Computed values

pristine monoclinic HfO2(-111), surface O atom (bonded to 3 Hf, and to Ti of the adsorbate; 1.1 Å below the adsorbate-free surface's top heavy atom) beside the adsorbed product of the step Ti(OiPr)4 → Ti(OiPr)3* + OiPr*, at a coverage of 0.76/nm² | HSE06 ΔSCF on r²SCAN+rVV10 geometries (remark: its lab check passed, but had no case like this; the product may have lower forms) | binding energy Eb of the oxygen 1s level with respect to the vacuum level of the surface without adsorbates (calibrated to one measured line): 535.54 eV | O 1s binding energy shift relative to the substrate peak: 0.06 eV
a-Al2O3 with OH coverage of 7.2 nm⁻², O atom (bonded to C and Hf; O-C 1.40 Å, O-Hf 1.93 Å) of intact adsorbed Hf(OiPr)4, at a coverage of 0.45/nm² | HSE06 ΔSCF on r²SCAN+rVV10 geometries (remark: its lab check passed, but had no case like this; one small patch, and a learned potential made the glass; the surface is metastable, as it has a lower form) | binding energy Eb of the oxygen 1s level with respect to the vacuum level of the surface without adsorbates (calibrated to one measured line): 535.83 eV | O 1s binding energy shift relative to the substrate peak: -0.16 eV
SiO2(101) (α-cristobalite, single SiOH: 4.9 nm⁻²), surface O atom (bonded to Si, and to Bi of the adsorbate; 0.4 Å below the adsorbate-free surface's top heavy atom) beside the adsorbed product of the step O-BiCl2* + Sb(SiMe3)3 → O-BiCl(Sb(SiMe3)2)* + SiMe3Cl (earlier: BiCl3 binds at O-H and loses Cl as HCl), at a coverage of 0.61/nm² | PBEsol ΔSCF on r²SCAN+rVV10 geometries (remark: its lab check passed, but had no case like this; the product may have lower forms; less sure, as electrons probably drifted into a level that the hole pulls down) | binding energy Eb of the oxygen 1s level with respect to the vacuum level of the surface without adsorbates (calibrated to one measured line): 536.33 eV | O 1s binding energy shift relative to the substrate peak: -1.62 eV
fluorinated wurtzite ZnO(10-10), with 11.9 F per nm², surface O atom (bonded to 3 Zn; 2.7 Å below the adsorbate-free surface's top heavy atom) beside intact adsorbed aniline, coverage 0.75 per nm² | HSE06 ΔSCF on r²SCAN+rVV10 geometries (remark: its lab check passed, but had no case like this; the surface is metastable, as it has a lower form; a bond of the surface opens) | binding energy Eb of the oxygen 1s level with respect to the vacuum level of the surface without adsorbates (calibrated to one measured line): 536.64 eV | O 1s binding energy shift relative to the substrate peak: -0.61 eV
hydroxylated hexagonal La2O3(0001) surface at a coverage of 10.0 OH nm⁻², surface O atom (bonded to H and 3 La, and to Hf of the adsorbate; donating an H bond to O; 0.1 Å below the adsorbate-free surface's top heavy atom) beside the adsorbed product of the step O-Hf(NMe2)3* + H2O → O-Hf(NMe2)2(OH)* + HNMe2 (earlier: Hf(NMe2)4 binds at O-H and loses NMe2 as HNMe2), at a coverage of 0.83/nm² | HSE06 ΔSCF on r²SCAN+rVV10 geometries (remark: its lab check passed, but had no case like this; one of several forms of this termination; the surface is metastable, as it has a lower form; the product may have lower forms; a little less sure, as it converged slowly) | binding energy Eb of the oxygen 1s level with respect to the vacuum level of the surface without adsorbates (calibrated to one measured line): 534.20 eV